{"compound": "B1 silver chloride(001)", "system": "10.9 Å slab", "method": "DFT-LDA", "remark": "doubtful: it includes the strain energy of another functional's geometry", "surface energy γ [J/m^2]": 0.33}
{"compound": "InGa2N3", "space_group": "Imm2", "system": "(010) surface, 15.0 Å film", "method": "MACE-MPA-0 (machine-learned potential)", "surface energy γ [J/m^2]": 1.45}
{"compound": "MoPt2", "space_group": "Immm", "system": "(010) surface, 7.9 Å film", "method": "GGA-PBE", "remark": "doubtful: it includes the strain energy of another functional's geometry", "surface energy γ [J/m^2]": 2.78}
{"compound": "orthorhombic zinc monoantimonide(010)", "space_group": "Pbca", "system": "3.8 Å slab", "method": "WC", "remark": "doubtful: it includes the strain energy of another functional's geometry", "surface energy γ [J/m^2]": 0.46}